Formula & Space group & Case & Method & Remark & Result & experiment \\
\hline
FeLuSr$_2$O$_6$ & Fm-3m & -2% biaxial strain in the (001) plane & TM & not the ground state & maximum atom-resolved spin moment 2.311 μ_B & - \\
TaPdTe4 & Cm & +1% biaxial strain in the (100) plane, other dimensions held & rev-vdW-DF2 & - & electronic DOS in a window of about ±0.2 eV centered on the Fermi energy 0.554 states/eV per atom; ΔE vs. the undeformed cell 1.994 meV/atom; average in-plane normal stress (+ tensile, − compressive) 1.197 GPa & - \\
AlPtCoTi & Pmma & +1.5% uniaxial strain along [010] & r²SCAN & - & unit-cell parameter a 5.451 Å; b-axis length 3.734 Å; cell length c 5.419 Å; D$_{calc}$ 9.901 g/cm3; average nearest-neighbor distance 2.561 Å; distance from platinum to the closest atom in its first coordination shell 2.575 Å & - \\
CdAs$_2$ & I4$_1$22 & -0.8% biaxial strain in the (100) plane & PET-OMAD-S (machine-learned potential) & - & ΔE vs. the undeformed cell 0.469 meV/atom; average in-plane normal stress (+ tensile, − compressive) -0.377 GPa & - \\
V8Cr & I4/mmm & - & MACE-MPA-0 (machine-learned potential) & - & formation energy per atom -0.02 eV per atom & - \\
Ga$_2$In & I4/mmm & +1% biaxial strain in the (001) plane & r2SCAN+SOC & doubtful: the k-mesh, or the interpolation on it, may be too coarse & cell volume per atom 21.2 Å^3/atom & - \\
cubic perovskite MgCsF$_3$ & - & started as I4/mcm & r2SCAN+D3(BJ)-ATM & - & formation energy per atom -3.49 eV per atom & - \\
AuPtF$_4$ & C2/m & - & LDA & - & electronic DOS in a window of about ±0.2 eV centered on the Fermi energy 0.703 states/eV per atom & - \\
LiNiNO4 & Pnma & - & PBE+U & - & net magnetization 0.29 μB per atom & - \\
GaMnAu$_4$ & Cmmm & - & GGA-PBEsol & - & net magnetization 0.65 μB per atom & - \\
GeO2 & C2/m & +0.5% uniaxial strain along [001] & DD-RSH-CAM+SOC & - & calculated lowest direct bandgap 9.433 eV & unstrained GeO2 (rutile, P42/mnm): band gap = 4.68 eV \\
Ge2SiC & R3m & - & r2SCAN+SOC & - & cell volume per atom 16.2 Å^3/atom & - \\
CrVHf$_4$N$_4$ & Cm & - & r²SCAN & - & D$_{calc}$ 11.79 g/cm3; average nearest-neighbor distance 2.072 Å; unit-cell parameter a 9.862 Å; b-axis length 4.535 Å; cell length c 6.113 Å; β (conventional cell) 115.9 deg & - \\
Rh$_2$MnYLa & Pmmn & - & SevenNet-l3i5 (machine-learned potential) & - & cell volume per atom 21.3 Å^3/atom & - \\
Al$_4$Ir$_2$Fe & P4/mmm & - & MACE-MPA-0 (machine-learned potential) & - & G$_H$ 98.99 GPa; VRH Young's modulus 251.8 GPa; Γ-point frequency of the computational cell's topmost phonon branch 428.6 cm-1; E − E(I4/mmm ordering) -19.64 meV/atom; Poisson's ratio from the Hill-averaged bulk and shear moduli 0.272; longitudinal wave speed c$_L$ in a polycrystal 5.921 km s⁻¹ & - \\
Co$_2$TiSi$_6$ & P-3m1 & -1% biaxial strain in the (11-20) plane & GGA-PBEsol & - & electronic DOS in a window of about ±0.2 eV centered on the Fermi energy 0.360 states/eV per atom; ΔE vs. the undeformed cell 2.596 meV/atom; average in-plane normal stress (+ tensile, − compressive) -2.772 GPa & - \\
Cu$_2$PtSc$_2$ & I4/mmm & -2.4% uniaxial strain along [110] & r2SCAN+SOC & - & calculated VBM–CBM gap 0.00 eV & - \\
K2UO4 & Cmmm & - & GGA-PBEsol & - & calculated VBM–CBM gap 2.04 eV & - \\
AlIn2Se3 & P1 & - & rev-vdW-DF2 & - & cell volume per atom 28.2 Å^3/atom & - \\
Zr3W3C5 & Cm & +1% biaxial strain in the (001) plane & r²SCAN & - & electronic DOS in a window of about ±0.4 eV centered on the Fermi energy 0.366 states/eV per atom; ΔE vs. the undeformed cell 3.297 meV/atom; average in-plane normal stress (+ tensile, − compressive) 4.318 GPa & - \\
Nb3Hf3GeSi2 & P-62m & - & r²SCAN & - & electronic DOS in a window of about ±0.2 eV centered on the Fermi energy 0.457 states/eV per atom & - \\
TiWHf$_2$O$_8$ & C222 & - & GGA-PBEsol & - & formation energy per atom -3.00 eV per atom & - \\
SrCa4Ag5 & P4/mmm & -1% biaxial strain in the (001) plane & r²SCAN & - & relative change in the (001) interplanar spacing 0.707 % & - \\
Pt6CuSb & I4/mmm & - & BLYP & - & calculated VBM–CBM gap 0.00 eV & - \\